Computed values

Calculations on the reactant complex of the gas-phase reaction Hf(CH3O)(MeCp)2(CH3) + HOSiH2OSiH2OH → Hf(OSiH2OSiH2OH)(CH3O)(MeCp)2 + CH4 (singlet; path: direct proton transfer from the second OH; second reactant: a molecular model of a pair of neighbouring silanols; surface modeled: silica) with ωB97X-D3(BJ) yield a Hf-O distance (bond that the reaction forms) of 4.04 Å, a Hf-O Mayer bond order (bond that the reaction forms) of 0.03, a H-C distance (bond that the reaction forms) of 3.02 Å, a H-C Mayer bond order (bond that the reaction forms) of 0.00, a H-O distance (bond that the reaction forms) of 3.25 Å and a H-O Mayer bond order (bond that the reaction forms) of 0.00. With ωB97X-D3(BJ), we obtain for gas-phase ligand exchange between HfH₃(CH₃O) and BH₃ to form HfH₄ and BH₂OCH₃ a Hf-O distance (reacting bond in the first reactant) of 1.88 Å, a Hf-O Mayer bond order (reacting bond in the first reactant) of 1.14, a Hirshfeld charge on the Hf in the first reactant of 0.73 e, a B-H distance (reacting bond in the second reactant) of 1.20 Å, a B-H Mayer bond order (reacting bond in the second reactant) of 0.98 and a Hirshfeld charge on the B in the second reactant of 0.18 e.